First-principles data

We ran r2SCAN+rVV10 on Se2 Ta5 (space group I4/mmm) and found that its volumetric mass density is 13.42 g/cc, its energy relative to competing phases is 0 meV atom⁻¹, its cohesion energy is 7.19 eV per atom and its N(EF) is 0.59 per eV per atom.

When Zr5Co4Ni (space group Cmcm) is calculated with r2SCAN, the volumetric mass density is 7.60 g/cc, the energy relative to competing phases is 87 meV atom⁻¹, the cohesion energy is 5.46 eV per atom and the N(EF) is 0.73 per eV per atom.

We ran r2SCAN on Sc12Cu5In (space group Immm) and found that its volumetric mass density is 4.36 g/cc, its energy relative to competing phases is 27 meV atom⁻¹, its cohesion energy is 4.12 eV per atom and its N(EF) is 0.71 per eV per atom.

We ran r2SCAN on FeB2O4 (space group Pbcn) and found that its volumetric mass density is 3.32 g/cc, its energy relative to competing phases is 87 meV atom⁻¹ and its cohesion energy is 6.18 eV per atom.

We ran r2SCAN+rVV10 on As2 Ba1 O8 Zr1 (space group C2/m) and found that its volumetric mass density is 4.49 g/cc, its energy relative to competing phases is 4 meV atom⁻¹ and its cohesion energy is 5.52 eV per atom.

We ran r2SCAN on BiInO4 (space group P2/c) and found that its volumetric mass density is 8.22 g/cc, its energy relative to competing phases is 28 meV atom⁻¹ and its cohesion energy is 3.97 eV per atom.

When In8 N3 O1 Ti8 (space group R-3m) is calculated with r2SCAN, the volumetric mass density is 6.88 g/cc, the cohesion energy is 4.68 eV per atom and the N(EF) is 0.439 per eV per atom.

When Co1 Mg2 O8 Ta2 (space group C2/c) is calculated with r2SCAN+U, the volumetric mass density is 6.87 g/cc and the energy relative to competing phases is 17 meV atom⁻¹.

We ran r2SCAN on B1 Mn1 O3 (space group C2/c) and found that its volumetric mass density is 4.17 g/cc, its energy relative to competing phases is 8 meV atom⁻¹ and its cohesion energy is 5.91 eV per atom.

When La3SbN2 (space group P-3m1) is calculated with r2SCAN, the volumetric mass density is 6.88 g/cc, the energy relative to competing phases is 207 meV atom⁻¹, the cohesion energy is 5.35 eV per atom and the N(EF) is 0.47 per eV per atom.

We ran r2SCAN+U on CrTiSbO6 (space group P42nm) and found that its volumetric mass density is 5.47 g/cc and its energy relative to competing phases is 2 meV atom⁻¹.

We ran r2SCAN+rVV10 on Bi1 Sc3 Te2 (space group Cmcm) and found that its volumetric mass density is 6.36 g/cc, its energy relative to competing phases is -5 meV atom⁻¹, its cohesion energy is 4.58 eV per atom and its N(EF) is 0.51 per eV per atom.

When La17 O36 Sc6 W1 (space group P1) is calculated with HSE06, the volumetric mass density is 5.83 g/cc and the energy relative to competing phases is 93 meV atom⁻¹.

We ran r2SCAN+U on F6 Mn2 Zn1 (space group P42/mnm) and found that its volumetric mass density is 4.23 g/cc and its energy relative to competing phases is 3 meV atom⁻¹.

When Cl11 Cs1 Hg5 (space group C2/m) is calculated with r2SCAN+rVV10, the volumetric mass density is 5.38 g/cc, the energy relative to competing phases is -6 meV atom⁻¹ and the cohesion energy is 2.16 eV per atom.

We ran r2SCAN on Al2 Mg3 (space group P4132) and found that its volumetric mass density is 2.15 g/cc, its energy relative to competing phases is -3 meV atom⁻¹, its cohesion energy is 2.49 eV per atom and its N(EF) is 0.33 per eV per atom.